Simulation summary

Q: What does r2SCAN meta-GGA give for monoclinic TlSr₂Cr₂OsO₁₂ (#15)?
A: The computed band gap is 0.00 eV.

Q: What does HSE06 hybrid DFT give for LiCa3Cu12O16 (Fm-3)?
A: The density is 5.67 g/cm³ and the energy above competing phases is 54 meV/atom.

Q: What does r2SCAN meta-GGA give for triclinic Li₂Mo₃S₄ (#2)?
A: The net moment is 0.00 μB per atom.

Q: What does the study of a defect (r²SCAN, against HSE06's band edges) give for P on S's site in LiZn5BeAl3As2S8 (P1)?
A: The defect's formation energy in mid-gap, under the growth that favours it is 0.05 eV.

Q: What does r²SCAN+rVV10 give for Ga2S3 (Cmc21)?
A: The density is 3.63 g/cm³, the energy above competing phases is 11 meV/atom and the cohesive energy is 3.86 eV/atom.
In the lab, Ga2S3 (Cc) shows a cohesive energy of 3.92 eV per atom (heats of formation). In the lab, Ga2S3 (α, monoclinic, Cc) shows a density of 3.74 g/cm³.

Task: estimate the r²SCAN+rVV10 result for PbBi2(TeO6)(SeO4)2 (P-31c).
Answer: bulk modulus 53 GPa

Q: What does r2SCAN meta-GGA give for tetragonal MoRe₃Al₂ (#99)?
A: The density is 13.54 g/cm³, the energy above competing phases is 25 meV/atom, the cohesive energy is 6.18 eV/atom and the states at Fermi level is 0.39 per eV per atom.

Q: What does r2SCAN meta-GGA give for hexagonal Ti₆W₃Re₃C₁₂H (#189) (spin-paired calculation)?
A: The volume is 9.7 Å³ per atom.